Calculated properties

Compound	Space group	Theory	Remark	Net magnetic moment [μB per atom]
Ga₃Nb₂Hf₃	P6₃/mcm, hexagonal	r²SCAN	-	0.0
HgLi₂O₂	I4/mmm, tetragonal	HSE06	-	0.0
Ag₃NSeO₃	R3c, rhombohedral	r²SCAN+rVV10	-	0.0
Fe2Sc2S5	Cmc21	r²SCAN	-	0.0
SrLaMgRuO6	P21	r²SCAN	-	0.0
La₂Ca₃Sb₃O₁₄	C2/m, monoclinic	r²SCAN	the magnetic order is undecided	0.0
dimorphite (tetraarsenic trisulfide)	-	r²SCAN+D4	-	0.0
ZnTi₄N₂	P6₃/mmc, hexagonal	r²SCAN	the magnetic order is undecided	0.1
KPt2S3	R-3m	r²SCAN	-	0.0
PbSb2O6-type calcium metaantimonate	P-31m, trigonal	r²SCANh	-	0.0
Fe₄LaRbAs₄	P4/mmm, tetragonal	r²SCAN	-	0.0
MgSrBaSb₂	Cmc2₁, orthorhombic	r²SCAN+rVV10	-	0.0
tritin tetroxide (Sn₃O₄)	P2₁/c, monoclinic	HSE06	-	0.0
Zn₆Au₄Sr	P-6m2, hexagonal	r²SCAN	-	0.0
ZnCo₂Gd₂	Immm, orthorhombic	r²SCAN	-	2.7
K2Sb3S6	C2/m	r²SCAN+rVV10	-	0.0